| Crystal | Symmetry | Theory | Remark | Magnetization M [μB/atom] |
|---|---|---|---|---|
| LiMgFeH7 | No. 20 | r²SCAN | - | 0.00 |
| KNa2Cu3As2 | R-3m | PBE | - | 0.00 |
| GdIr4B | No. 191 | r²SCAN | - | 1.16 |
| BaHfTe3 | P63/mmc | r²SCAN+rVV10 | - | 0.00 |
| Ba5Lu2Hf5O18 | No. 4 | HSE06 | - | 0.00 |
| Li3Mn2CoP3 | P4/nmm | r²SCAN | - | 0.07 |
| ThTaO4Cl | P21/m | r²SCAN | - | 0.00 |
| NaBeH3 | No. 33 | r²SCAN | - | 0.00 |
| FeCoIrAl | No. 99 | r²SCAN | the magnetic order is undecided | 1.24 |
| SrPt2Ge2 | No. 129 | r²SCAN | - | 0.00 |
| LuMg2NbN4 | No. 15 | r²SCAN | - | 0.00 |
| CdZn4Te5 | No. 82 | HSEsol | - | 0.00 |